Zn₃Ba₂As₂O₂ (I4/mmm) was studied in HSE06 with spin-orbit coupling where it matters, at 300 K, where its HSE06 hole DOS mass equals 0.53 m_0.
BeSe (P6₃/mmc) was studied in HSE06 with spin-orbit coupling where it matters, at 300 K, where its HSE06 hole DOS mass equals 1.14 m_0.
MgCd2S3 (Cmc21) was studied in HSE06 with spin-orbit coupling where it matters, at 300 K, where its HSE06 hole DOS mass equals 1.87 m_0.
Within HSE06 with spin-orbit coupling where it matters, at 300 K, CdCa₂As₂ (Cm) is found to have a HSE06 hole DOS mass of 0.36 m_0.